First-principles data

We ran PBEsol on a neutral Zn vacancy (next to 3 S and 1 Se) in ordered ZnS0.5Se0.5 (No. 156) (under +3% of biaxial strain in the (0001) plane, 36-atom cell) and found that its computed largest energy gap near the Fermi level is 1.577 eV and its computed ε(lowest unoccupied) − ε(highest occupied) is 0.000 eV.
We ran revTPSS on MgNiO2 (No. 166) and found that its largest local magnetic moment (spin contribution) is 1.587 μ_B.
When O-site P in antiperovskite Ca3SnO (1 in 7) is calculated with PBE+D3(BJ), the computed ε(lowest unoccupied) − ε(highest occupied) is 0.000 eV.
When the orthorhombic nickel monogermanide(010) surface (5.2 Å film) is calculated with LDA (remark: doubtful: it includes the strain energy of another functional's geometry), the surface energy γ is 1.8 J m⁻².
When neutral H in an interstitial position in PdTeSe (No. 156) (27-atom cell) is calculated with PBE, the N(E) within ~0.4 eV of E_F is 0.427 states/eV per atom.
We ran AM05 on N-site O (site 5 of 8) in ordered Si0.5Ge2.5N4 (No. 6) (1 in 16) (remark: doubtful) and found that its net μ_spin per cell is 0.092 μ_B and its largest local magnetic moment (spin contribution) is 0.009 μ_B.
We ran PBEsol on a neutral Sr vacancy in KSrNbPO6 (F-43m) (40-atom cell, from the pure elements) and found that its energy of formation is 2.3 eV.
We ran PBE on the PdNiGe(100) surface (No. 129) (9.0 Å film) and found that its N(E) within ~0.2 eV of E_F is 0.333 states/eV per atom.
We ran PBEsol0 on Hf2ZrSn3N8 (No. 12) and found that its computed E_gap is 1.9 eV.
When C40 tantalum disilicide (No. 180) is calculated with PBEsol (remark: doubtful: it includes the strain energy of another functional's geometry), the formation energy from the elements is -0.6 eV/atom. When it is measured, the formation enthalpy is -28.5 kcal/mol, or -0.412 eV/atom (hexagonal, 298 K).
When Cu-site Pt in WMoCuAl5 (No. 123) (1 in 4) is calculated with PBE, the cell parameter a is 3.806 Å, the lattice parameter c is 8.245 Å, the ⟨d⟩ from the doped site to its 12 NNs is 2.744 Å and the relative change in mean atomic volume is 0.959 %.
We ran PBE on the ordered Sn0.5Si0.5C(11-20) surface (No. 160) (6.7 Å film) and found that its electron affinity χ is 4.5 eV.